Computed values

| formula | case | functional | remark | initial-state Zn 1s binding-energy shift (relative to its element's mean in the defect-free film) [eV] | initial-state Zn 1s binding-energy shift (relative to the same atom without the defect) [eV] |
|---|---|---|---|---|---|
| glassy InGaZnO4 | Zn atom (bonded to 4 O and 1 H; to 4 O without the defect; 1.99 Å from the defect) at interstitial H (charge -1; as H on metal; nearest metals In at 1.8 Å, Zn at 2.0 Å, Ga at 2.9 Å, Ga at 3.0 Å and Ga at 3.2 Å) | r²SCAN | not checked against measurements; a learned potential made the glass; usually not the lowest form at this charge; includes a lasting rearrangement of the glass; without the cell's charged background, about 0.2 eV higher per unit of positive charge; with the core hole its sign may differ | -0.23 | 0.06 |